Calculated properties

Compound & Symmetry & Functional & a-axis hole mass m$_h$,a [m_0] & m*$_h$,∥c [m_0] & Hole effective mass along the b axis [m_0] \\
\hline
BiK$_4$H & Cmcm, #63 & r²SCAN+rVV10 & 0.56 & 9.4 & 12 \\
UPb$_2$AgS$_5$ & Cmc2$_1$, #36 & r²SCAN+rVV10 & 1.3 & 1.4 & 13 \\